HSE06 on r2SCAN geometries run on a-InGaZnO4 (cooling rate 270 K/ps), Zn atom (bonded to 4 O; 3.90 Å from the defect) at an O vacancy (charge 0; the missing O was bonded to 1 In, 1 Ga and 2 Zn; nearest metals Ga at 1.5 Å, In at 1.9 Å, Zn at 2.2 Å, Zn at 2.5 Å and In at 3.5 Å) (remark: such values missed their lab check; a learned potential made the glass) finished: quadrupole coupling C_Q of ⁶⁷Zn = 22.6 MHz